With HSE06 hybrid DFT, we obtain for Ge on the Al site in zinc blende aluminum monophosphide (No. 216) (q = +1) a shortest Ge–P distance around Ge (×4) of 2.35 Å and a harmonic germanium–phosphorus stretch constant for the 4 closest phosphorus atoms of 7.2 eV/Å².